surface reaction CH<sub>2</sub>NH_ads → CH<sub>2</sub>_ads + NH_ads over Mo(321)
functional: harmonic transition-state theory on rev-vdW-DF2
remark: this method missed its lab check on barriers
log10 k<sub>fwd</sub> (s⁻¹) at 200 °C: 7.1
log10 k<sub>fwd</sub> (s⁻¹) at 300 °C: 8.2
log10 k<sub>fwd</sub> (s⁻¹) at 400 °C: 9.0
lg(k<sub>rev</sub>/s⁻¹) at 300 °C, site-normalised, unit coverages: 0.0
log10 of the reactive sticking probability at 300 °C: 0.0

the reaction Ru(EtCp)2* + O* → Ru(cyclo[C(CHCH3)CHCHCHCH])(EtCp)* + OH* on Ru(0001) precovered with 5.0 O per nm², 1.59 nm² cell
functional: harmonic transition-state theory on optB88-vdW//rev-vdW-DF2
remark: the same calculation in rev-vdW-DF2 missed its lab check on clean surfaces' barriers; no saddle, and the path may rise further; may be too fast, as any rise to the separated fragments isn't counted
log10 of the forward rate coefficient in s⁻¹ per surface site at 200 °C, for unit coverages of the reactants: -0.6
log10 of the forward rate coefficient in s⁻¹ per surface site at 300 °C, for unit coverages of the reactants: 1.7
log10 of the forward rate coefficient in s⁻¹ per surface site at 400 °C, for unit coverages of the reactants: 3.4

reaction Si(CH3)3(OC(CF3)(CHC(CF3)(O)))* → hfac* + Si(CH3)3* on Ir(111), hfac: hexafluoroacetylacetonate
functional: harmonic transition-state theory on r2SCAN+rVV10//rev-vdW-DF2
remark: the same calculation in rev-vdW-DF2 missed its lab check on barriers
log10 k<sub>fwd</sub> (s⁻¹) at 200 °C: -0.8
log10 k<sub>fwd</sub> (s⁻¹) at 300 °C: 1.6
log10 k<sub>fwd</sub> (s⁻¹) at 400 °C: 3.2
lg(k<sub>rev</sub>/s⁻¹) at 300 °C, site-normalised, unit coverages: 0.7
log10 of the reactive sticking probability at 300 °C: 0.0

the reaction N2H4* → NH2NH* + H* on Rh(111) precovered with 6.0 Cl per nm², 1.01 nm² cell
functional: harmonic transition-state theory on rev-vdW-DF2
remark: this method missed its lab check on clean surfaces' barriers
log10 k<sub>fwd</sub> (s⁻¹) at 200 °C: 2.7
log10 k<sub>fwd</sub> (s⁻¹) at 300 °C: 4.6
log10 k<sub>fwd</sub> (s⁻¹) at 400 °C: 6.0
lg(k<sub>rev</sub>/s⁻¹) at 300 °C, site-normalised, unit coverages: 5.8